DFT results

r2SCAN run on InGaZnO4 (amorphous, low density, 5.53 g/cm³), O atom (bonded to 2 In and 1 Ga; 3.81 Å from the defect) at interstitial H (charge +1; as a hydroxyl; nearest metals Ga at 2.3 Å, In at 2.8 Å, In at 2.9 Å, In at 3.2 Å and In at 3.3 Å) (remark: such values missed their lab check; a learned potential made the glass) finished: ¹⁷O C_Q = 6.03 MHz, electric-field-gradient (EFG) asymmetry η = 0.41